Simulation summary

Formula  Symmetry  System  Theory  Remark  Result
amorphous InGaO_x (In/Ga = 1/2)  -  O atom (bonded to 2 In and 1 Ga at 1.81 to 2.10 Å), defect-free, quenched sample 1  r²SCAN  such values missed their lab check; a learned potential made the glass  quadrupole coupling C_Q of ¹⁷O 5.00 MHz; field-gradient asymmetry η 0.32
layer of adsorbed cyclopentadienyl (Cp) on the Si-terminated (110) surface of Mo5Si3  -  1.01 nm² cell  optB88-vdW//rev-vdW-DF2  not checked against measurements; at best metastable in rev-vdW-DF2  mean formation energy per adsorbate (6.0 per nm², against CH4(g) and H2(g)) 6.03 eV
O2 adsorbed on Ru(0001), with a quarter layer of O in hcp hollows (2×2)  -  coverage 0.99 per nm², reacted: split into 2 × O (on Ru), 1 O-O bond opened  vdW-DF2  not checked against measurements; other products may be lower  reactive adsorption energy from the gas (negative if exothermic) -4.34 eV
gaseous Hf(OtBu)2  -  name: bis(tert-butoxo)hafnium  binary-encounter-Bethe (BEB) theory on Hartree-Fock orbitals with an ωB97M-V threshold  not checked against measurements; Hartree-Fock's electronic state may differ from DFT's  total electron-impact ionization cross section at 8 eV 0.929 Å²; total electron-impact ionization cross section at 10 eV 1.99 Å²; total electron-impact ionization cross section at 12 eV 2.83 Å²; total electron-impact ionization cross section at 15 eV 4.99 Å²; total electron-impact ionization cross section at 20 eV 10.8 Å²; total electron-impact ionization cross section at 30 eV 19.5 Å²
ZnInGaO4 (IGZO)  #160  Fe_Ga center, ordered model, neutral, 5 unpaired electrons, 1e20 defects/cm³, averaged over directions  HSE06 (partly with r2SCAN force constants) + T-matrix and Boltzmann transport  the same calculation in r2SCAN missed its lab check; leaves out scattering by the defect's spin or reorientation; the real, disordered material conducts heat much less well  lattice thermal conductivity at 300 K (free paths limited by boundaries to 20 nm) 5.86 W/(m K); lattice thermal conductivity at 300 K (free paths limited by boundaries to 100 nm) 10.7 W/(m K); lattice thermal conductivity at 300 K (free paths limited by boundaries to 1000 nm) 18.1 W/(m K)
w-AlN:Sc with Sc at 25% of cation sites, located in every other (0001) cation plane  -  stress-free, Al36Sc12N48 cell, single domain  r²SCAN  -  elastic constant C11 331 GPa; elastic constant C12 136 GPa; elastic constant C13 124 GPa; elastic constant C33 272 GPa; elastic constant C44 96 GPa
amorphous 1:2:1 indium-gallium-zinc oxide  -  In atom (bonded to 5 O; 3.10 Å from the defect) at an O vacancy holding two H (charge 0; as two H on metals; the missing O was bonded to 1 In, 2 Ga and 1 Zn; nearest metals Ga at 1.8 Å, Ga at 2.1 Å, In at 2.1 Å, Zn at 2.6 Å and Zn at 3.6 Å)  HSE06 on r2SCAN geometries  such values missed their lab check, which had only other elements; a learned potential made the glass  quadrupole coupling C_Q of ¹¹⁵In 263 MHz
reaction MoCp(CO)2(NO)* → Mo(CO)2(NO)* + (Cp)* on Mo(321) precovered with 1.8 (Cp) per nm²  -  1.67 nm² cell  optB88-vdW//rev-vdW-DF2  the same calculation in rev-vdW-DF2 missed its lab check on clean surfaces' barriers; an adsorbed state may be short-lived; the barrier may be far too high, as the path may not begin at the reactant's lowest pose  activation barrier from the adsorbed reactant 1.70 eV
reactant adduct in the vapor-phase protolysis step SiH2Cl2 + HN(CH3)2 → SiH2ClN(CH3)2 + HCl  -  singlet  ωB97M-V//ωB97X-D3(BJ)  not checked against measurements  enthalpy at 298 K relative to the separated reactants -37.7 kJ/mol
anatase TiO2  I41/amd  interstitial C, in the lowest form on its migration path  PBEsol  not checked against measurements  lowest principal value of the elastic dipole (positive if it expands the crystal) (charge +4, Fermi level at the valence band top) 16.0 eV; middle principal value of the elastic dipole (positive if it expands the crystal) (charge +4, Fermi level at the valence band top) 17.3 eV; highest principal value of the elastic dipole (positive if it expands the crystal) (charge +4, Fermi level at the valence band top) 18.7 eV
isolated system of one neutral boron atom and one neutral zinc atom  -  lowest electronic state found, spin-unrestricted  scalar-relativistic r2SCAN  -  expectation value of S² (0.8 Å apart) 3.75; expectation value of S² (0.9 Å apart) 3.75; expectation value of S² (1 Å apart) 3.76; expectation value of S² (1.1 Å apart) 3.76; expectation value of S² (1.2 Å apart) 3.76; expectation value of S² (1.3 Å apart) 3.77
MgO (magnesium monoxide)  #225  diffusion of interstitial H, path: the lowest for long-range travel, charge -1  r²SCAN  not checked against measurements  lowest principal value of the saddle's elastic dipole less the ground state's orientation average (positive if it expands the crystal) -7.2 eV; middle principal value of the saddle's elastic dipole less the ground state's orientation average (positive if it expands the crystal) 3.7 eV; highest principal value of the saddle's elastic dipole less the ground state's orientation average (positive if it expands the crystal) 13.9 eV
HfZrO4  Cmmm  P on Hf's site  HSE06  this method missed its lab check  highest stable charge 1 e; lowest stable charge -1 e
beta-trisilicon tetranitride  -  C_N–O_N, in its lowest form at each charge  HSE06  not checked against measurements  relaxation volume (charge 0) 2.0 Å³; slope of the formation energy with tensile biaxial strain in the (001) plane (charge 0) -19 meV/%; slope of the formation energy with tensile strain under uniaxial stress along [100] (charge 0, minimum over orientations) -44 meV/%; slope of the formation energy with tensile strain under uniaxial stress along [100] (charge 0, maximum over orientations) 50 meV/%
added Mo atom in a-SiBCN (8% H)  -  charge +1, Fermi level at mid-gap, mean over cells' lowest sites  DD-PBE0 on r2SCAN geometries  not checked against measurements; the glass is a bond-switching model; the guest binds to a flaw of the glass in some cells; the glass settled further in some cells; this method may prefer other sites  solution energy (against a free Mo atom) -4.27 eV
amorphous 1:1:2 indium-gallium-zinc oxide  -  O atom (bonded to 1 In, 1 Ga and 1 Zn at 1.88 to 2.13 Å), defect-free, quenched sample 1  r2SCAN with semicore states  such values missed their lab check; a learned potential made the glass; the sign means little, as η is near 1  quadrupole coupling C_Q of ¹⁷O -2.55 MHz
clean AlN(10-10) surface  -  C atom (bonded to H and 2 C; one of 5 alike) of intact adsorbed aniline, coverage 1.08 per nm²  PBEsol ΔSCF on r2SCAN+rVV10 geometries  its lab check passed, but had no case like this  core-level C 1s binding energy (from the vacuum level of the adsorbate-free surface, calibrated to one measured line) 290.33 eV
attack of NH3(aq) that breaks the Si–N bond of Si(OH)3-NHSiH3 (a cluster representing silicon nitride)  -  3 further explicit waters, etchant at 1 mol/L, associative path  r2SCAN-D4/SMD//B3LYP-D4  this method missed its lab check  Gibbs energy of the reactant complex relative to the separated reactants (25 °C) 4.9 kJ/mol; Gibbs energy of the first transition state relative to the separated reactants (Si-O forms and H transfer, 25 °C) 49.6 kJ/mol; Gibbs energy of the first intermediate relative to the separated reactants (adduct, 25 °C) 47.1 kJ/mol; Gibbs energy of the second transition state relative to the separated reactants (H transfer, 25 °C) 49.7 kJ/mol; Gibbs energy of the second intermediate relative to the separated reactants (adduct, 25 °C) 27.3 kJ/mol; Gibbs energy of the third transition state relative to the separated reactants (Si-N forms, 25 °C) 82.4 kJ/mol
Ta substituting for Al at the Σ3 (112)[1-10] symmetric tilt grain boundary in CsCl-type NiAl  -  substituting on the most open Al site, one solute atom per 0.80 nm²  r²SCAN  not checked against measurements  segregation energy from a substitutional site in bulk NiAl (negative if bound) -0.05 eV
Nb2N (niobium subnitride)  #162  Ag in solid solution, rich limits set by the pure elements or spontaneous vacancies, ignoring other compounds  r²SCAN  not checked against measurements  equilibrium activation energy of diffusion as an interstitial, from its most stable site (Nb-rich) 4.78 eV; equilibrium activation energy of diffusion as an interstitial, from its most stable site (N-rich) 6.36 eV
atomic N adsorbate on non-crystalline SiO2 with 4.1 OH per nm²  -  coverage 0.69 per nm²  RPBE-D3//r2SCAN+rVV10  the same calculation in r2SCAN+rVV10 missed its lab check; one small patch, and a learned potential made the glass; the surface is metastable, as it has a lower form; a bond of the surface opens  adsorption energy (negative if bound) -1.44 eV; adsorption energy (against half a free N2 molecule) 3.62 eV
bare TiN(100)  -  WF6 adsorbed, 1.16 nm² cell  transition-state theory on rev-vdW-DF2//r2SCAN+rVV10  not checked against measurements  Arrhenius activation energy of molecular desorption (250 °C) 2.84 eV; log10 of the rate constant of molecular desorption in s⁻¹ (150 °C) -15.9; log10 of the rate constant of molecular desorption in s⁻¹ (250 °C) -9.4; log10 of the rate constant of molecular desorption in s⁻¹ (350 °C) -5.0; log10 of the rate constant of molecular desorption in s⁻¹ (450 °C) -1.8
gas-phase reaction AlH2(EtCp) → AlH + cyclo[C(CH2CH3)CHCH2CHCH]  -  -  r2SCAN-D4//PBE0-D3(BJ)  the same calculation in ωB97M-V missed its lab check on main-group barriers; the saddle lies below the separated products; a bond opens before this saddle, over an unknown barrier  activation enthalpy at 298 K (one step) 190.5 kJ/mol
oxygen vacancy (V_O) in amorphous indium zinc oxide with In:Zn = 2:1  -  168-atom sample no. 8  r²SCAN  a learned potential made the glass; not checked against measurements; corrected for the glass's own relaxation  long-range migration barrier from the deepest site (charge +2) 1.66 eV
InGaZnO4 (R3m) with Sb on 25% of the Zn sites (3.1×10²¹ cm⁻³)  -  crystal with Ga and Zn in separate layers, periodic array of neutral dopants, at the undoped r2SCAN lattice, site symmetry m, no spin-orbit coupling  HSE06 on r2SCAN geometries  not checked against measurements; the valence band edge is ill-defined  shift on doping of the lowest level into which the valence band edge splits -0.860 eV; spectral weight of the lowest level into which the valence band edge splits 16 %; shift on doping of the second-lowest level into which the valence band edge splits -0.621 eV; spectral weight of the second-lowest level into which the valence band edge splits 20 %; shift on doping of the third-lowest level into which the valence band edge splits -0.321 eV; spectral weight of the third-lowest level into which the valence band edge splits 25 %
bare W(110)  -  reaction MoF6 → MoF4* + F* + F* (in which further bonds part too), 1.13 nm² cell  optB88-vdW//r2SCAN+rVV10  not checked against measurements; other bonds change too  reaction energy (from the separated reactants to the adsorbed products, with the surface annealed) -5.07 eV
gas-phase dissociation tBuBr → tBu + Br  -  parent molecule: tert-butyl bromide  PBE0-D3(BJ)//ωB97X-D3(BJ)  not checked against measurements  bond dissociation energy at 0 K 2.84 eV
amorphous GaZnO_x (Ga/Zn = 2/1)  -  O atom (of a hydroxyl; neighbours Ga at 1.95 Å (which has 5 O), Zn at 2.10 Å (4 O), Zn at 2.10 Å (5 O); H at 1.000 Å; 1.0 Å from the defect) at interstitial H (charge +1; as a hydroxyl; nearest metals Ga at 2.4 Å, Zn at 2.5 Å, Zn at 2.5 Å, Ga at 2.7 Å and Ga at 2.8 Å)  r²SCAN  not checked against measurements; a learned potential made the glass; without the cell's charged background, about 0.2 eV higher per unit of positive charge; with the core hole its sign may differ  initial-state O 1s binding-energy shift (relative to its element's mean in the defect-free film) 1.19 eV; initial-state O 1s binding-energy shift (relative to the same atom without the defect) 1.82 eV
alpha-gallium mononitride  -  diffusion of interstitial Cl, path: the lowest for long-range travel within one plane, charge -1  r²SCAN  a rival form or path lies close; not checked against measurements  lowest principal value of the saddle's elastic dipole less the ground state's orientation average (positive if it expands the crystal) 1.8 eV; middle principal value of the saddle's elastic dipole less the ground state's orientation average (positive if it expands the crystal) 6.5 eV; highest principal value of the saddle's elastic dipole less the ground state's orientation average (positive if it expands the crystal) 9.9 eV
non-crystalline Ga2O3  -  O vacancy holding one H (charge 0; as H on metal; the missing O was bonded to 3 Ga; nearest metals Ga at 1.7 Å, Ga at 1.8 Å, Ga at 1.9 Å, Ga at 3.3 Å and Ga at 3.3 Å)  HSE06  not checked against measurements; a learned potential made the glass  energy relative to the mean of the two neighbouring charge states (positive if this form is never stable) 0.82 eV
4H-SiC with SiO2 films on its polar faces  -  Si atom (bonded to 4 C at 1.81 to 1.94 Å; bonded to the added C; 3.3 Å into the 4H-SiC from the interface at the Si face (0001) of 4H-SiC) at interstitial C (charge 0; spin moment 2 μB; 4.2 Å into the 4H-SiC from the interface at the Si face (0001) of 4H-SiC) in a stack  r2SCAN ΔSCF on HSE06 geometries  atoms' shifts narrowly missed their lab check; one small model of the interface; the mean of any spin-split line; the frozen core made Si's shifts 12% too large in test molecules  core-level Si 2p binding-energy shift (relative to the mean line inside the 4H-SiC without the defect) -0.17 eV
180° domain wall on the (010) plane of Pca2_1 ZrO2  -  with the tetragonal pattern reversed and the polar layers shifted by half a cell, strained across the polar axis by 0% along a and +1.5% along b  PBEsol  not checked against measurements  change in polarization across the wall (with oxygen staying in its cation tetrahedron) 103.7 μC/cm²